Computed values

Crystal	Symmetry	Case	Method	Remark	Pd nearest-neighbour distance at the dislocation core (q = 0) [Å]	Loewdin partial charge of the palladium atom at the dislocation core, for overall defect charge 0 [e]	Distance from the dislocation core center to the most stable site, q = 0 [Å]	Excess Voronoi volume of its most stable site in the clean dislocation core, for charge state 0 [%]
Ge	Fd-3m	Pd interstitial at the Lomer dislocation, Burgers vector 1/2⟨110⟩, line along ⟨110⟩, glide plane (001), core structure: 5/7 ring, one defect per 16.1 Å of line	DFT (r2SCAN)	the crystal between the cell's cores is strongly sheared	2.46	0.35	2.5	13.9